Simulation summary

* ZrTi2Ni4Sb4 (I-42m): DFT-HSE06 theoretical band-gap energy 0.9 eV
* ScRhZn11 (C2/m): DFT-r2SCAN minimum Zn–Zn interatomic distance 2.52 Å, Rh–Zn nearest-neighbor distance 2.53 Å, Sc–Zn nearest-neighbor distance 3.04 Å
* Ba₈NiPd₂ (No. 12): r2SCAN+rVV10 net magnetic moment μ 0.0 μB per atom
* NaLiO₂ (No. 194): DFT-r2SCAN enthalpy of formation -1.4 eV/atom
* VRh3In2 (P4/mmm): DFT-r2SCAN V–Rh nearest-neighbor distance 2.61 Å, Rh–In nearest-neighbor distance 2.78 Å
* Ti₃GaC (No. 63): DFT-r2SCAN reflectivity (450 nm) 45 %, reflectivity (550 nm) 48 %, reflectivity (633 nm) 49 %, reflectivity (650 nm) 49 %
* SrCaB₁₂ (No. 123): DFT-r2SCAN ε″ (interband, 0.5 eV) 0.00, ε″ (interband, 0.75 eV) 0.00, ε″ (interband, 1 eV) 0.01, ε″ (interband, 1.25 eV) 0.02, ε″ (interband, 1.5 eV) 0.03, ε″ (interband, 2 eV) 0.16
* KPrGeSe₄ (No. 4): DFT-HSE06 (remark: 4f levels left out) theoretical direct band gap 2.57 eV
* ScZrGa3 (Cmcm): DFT-r2SCAN L* 75, color coordinate a* 0.00, colour coordinate b* 0.00, metric chroma C*ab 0.00
* KMgRhF₆ (No. 74): DFT-r2SCAN enthalpy of formation -2.8 eV/atom
* Ba₂RhZn₆ (No. 164): DFT-r2SCAN average net Bader charge per Ba atom 1.21 e, average net Bader charge per Rh atom -1.01 e, average net Bader charge per Zn atom -0.23 e
* Na2TlAgBr6 (R3): r2SCAN+rVV10 enthalpy of formation -1.0 eV/atom